Simulation summary

According to MACE-MPA-0 (machine-learned potential), AlSe (aluminum monoselenide) [Fm-3m, no. 225] has a Hill shear modulus of 26.23 GPa, an isotropic Young's modulus in the Voigt–Reuss–Hill (VRH) scheme of 67.68 GPa, an elastic modulus C11 of 120.3 GPa, an elastic modulus C12 of 20.49 GPa, an elastic modulus C44 of 16.54 GPa and a VRH Poisson's ratio of 0.290.
At the PBEsol+SOC level, Cr1 Li1 Na1 Se4 Ti1 [P2, no. 3] (2/2 SL) (remark: doubtful) shows a D(E) averaged from about 0.4 eV below to about 0.4 eV above E_F of 0.440 states/eV per atom.
At the PBEsol level, Ta4ReWMn2 [Pmm2] shows a cell volume per atom of 15.1 A^3/atom.
According to PBEsol, Al2 Co1 Ni1 Ti1 [Pc, no. 7] (2/2 SL) has an average distance from Co to its 12 nearest neighbors of 2.613 angstrom and an average distance from Ni to its 12 nearest neighbors of 2.620 angstrom.